Calculated properties

monoclinic CaSnF4 (P21, No. 4) by PBE => energy of formation -3.02 eV/atom
TiAlO3 (R3c) by r²SCAN (remark: doubtful: it includes the strain energy of another functional's geometry) => energy of formation -3.16 eV/atom
ScAlN2 (P3m1) by AM05 => energy of formation -1.64 eV/atom
orthorhombic W2GeSi3 (Aem2, No. 39) by PBE => energy of formation -0.19 eV/atom
rhombohedral Y3Sc3InN7 (R3m, No. 160) by PBE => energy of formation -1.48 eV/atom
cubic Sr2FeH6 (Fm-3m, No. 225) by PBE => energy of formation -0.50 eV/atom
trigonal K3LiCr2O8 (P-3m1, No. 164) by PBE => energy of formation -2.04 eV/atom
Pd2Ni2GeSi3 (Pm) by PET-OMat-S (machine-learned potential) => energy of formation -0.44 eV/atom
orthorhombic NaV2O5 (Pmmn, No. 59), input structure: Pmmn, No. 59 by PBEsol => energy of formation -2.41 eV/atom
orthorhombic InAu3O2 (Pmma, No. 51) by SevenNet-0 (machine-learned potential) => energy of formation -0.30 eV/atom
Rh2CoPtAl4 (P4/mmm) by WC (remark: doubtful: it includes the strain energy of another functional's geometry) => energy of formation -0.90 eV/atom
SiGe (P3m1) by PBE (remark: doubtful: it includes the strain energy of another functional's geometry) => energy of formation 0.03 eV/atom
trigonal Ti3SSe5 (P3m1, No. 156) by PET-OMAD-S (machine-learned potential) (remark: doubtful: it includes the strain energy of another functional's geometry) => energy of formation -1.18 eV/atom
Mg4MnCdTl (P-1) by PBE => energy of formation 0.09 eV/atom
W2Re2S7Se (P3m1) by PBE+rVV10L (remark: doubtful: it includes the strain energy of another functional's geometry) => energy of formation -0.58 eV/atom
InNbO4 (Cmmm) by LDA (remark: doubtful: it includes the strain energy of another functional's geometry) => energy of formation -2.56 eV/atom
Ta3GeSi5 (Cm) by PBE => energy of formation -0.35 eV/atom
monoclinic TaIrO4 (P21/c, No. 14) by r²SCAN+D3(BJ)-ATM => energy of formation -1.96 eV/atom
monoclinic Na2TaNbO6 (Pm, No. 6) by SCAN (remark: doubtful: it includes the strain energy of another functional's geometry) => energy of formation -2.77 eV/atom
orthorhombic TiW2NbSi4 (Pmm2, No. 25) by r²SCAN => energy of formation -0.19 eV/atom
Zn4TeSe3 (R3m) by MACE-MPA-0+D3(BJ) (machine-learned potential) => energy of formation -0.59 eV/atom
tetragonal Zn4SeTe3 (P-4m2, No. 115) by PBEsol+D3(BJ) (remark: doubtful: it includes the strain energy of another functional's geometry) => energy of formation -0.37 eV/atom
orthorhombic CdMg5S6 (Cmm2, No. 35) by PBEsol (remark: doubtful: it includes the strain energy of another functional's geometry) => energy of formation -1.04 eV/atom
trigonal TaWSe4 (P-3m1, No. 164) by LDA (remark: doubtful: it includes the strain energy of another functional's geometry) => energy of formation -0.71 eV/atom
orthorhombic TaTi2Si6 (C222, No. 21) by r²SCAN => energy of formation -0.50 eV/atom
monoclinic Ga5AlP6 (Pm, No. 6) by PBEsol => energy of formation -0.43 eV/atom
tetragonal Ba2BiTaO6 (I4/m, No. 87) by PBE (remark: doubtful: it includes the strain energy of another functional's geometry) => energy of formation -2.55 eV/atom
monoclinic Ca4SbNbS8 (C2/m, No. 12) by vdW-DF-C09 (remark: doubtful: it includes the strain energy of another functional's geometry) => energy of formation -1.59 eV/atom
ZrReSe4 (P-6m2) by PBE (remark: doubtful: it includes the strain energy of another functional's geometry) => energy of formation -0.62 eV/atom
MgBNi3 (Pm-3m) by revTPSS => energy of formation -0.21 eV/atom
rhombohedral Ni4GeSi (R-3m, No. 166) by PBEsol (remark: doubtful: the cell's symmetry or starting geometry may have kept it from a lower structure) => energy of formation -0.29 eV/atom
tetragonal CsReS4 (I41/amd, No. 141) by SevenNet-0 (machine-learned potential) => energy of formation -0.45 eV/atom